Computed values

Compound & Space group & Functional & Result \\
\hline
RbK2Br3 & P-3m1 & r2SCAN+rVV10 & rms displacement along one axis at 298 K (Rb) 0.168 Å; rms displacement along one axis at 298 K (K) 0.167 Å; rms displacement along one axis at 298 K (Br) 0.167 Å \\
BiBaNa & P$\bar{6}$2m & r2SCAN+rVV10 & rms displacement along one axis at 298 K (Na) 0.149 Å; rms displacement along one axis at 298 K (Ba) 0.120 Å; rms displacement along one axis at 298 K (Bi) 0.114 Å \\